r²SCAN predicts that a missing iridium atom (VIr) in IrAl3 (P63/mmc) (remark: not checked against measurements; its lowest form is Al vacancy plus Al on Ir's site; a lower path may exist; may depend on the cell's size; may not be converged with the cell's size; uses lower magnetic states in which it wasn't relaxed; the crystal distorts easily, so it may depend on the cell) has a migration volume (along c) of -4.5 Å³, a Vineyard attempt frequency (along c) of 730 THz and a magnitude of the saddle's imaginary frequency (along c) of 1.4 THz.
r²SCAN predicts that interstitial Lu in LuSi (Cmcm) (remark: not checked against measurements; its lowest form is Lu on Si's site plus Si interstitial) has a migration volume (along a) of -4.0 Å³ and a Vineyard attempt frequency (along a) of 2.1 THz.